PET-MAD-S 1.6 (machine-learned potential) predicts that In4GeSb2S [I-42m] has a volume of 31 Å³/atom.

PBEsol+D3 gives LiF₂ [P-1] a theoretical band gap of 2.3 eV.

DFT (PBEsol) gives ZnGa₂Ni₃ [P-3m1] a bulk modulus of 175 GPa.

DFT (PBEsol) gives YLu2ScO6 [P1] a mean electron mass of 0.48 m_e.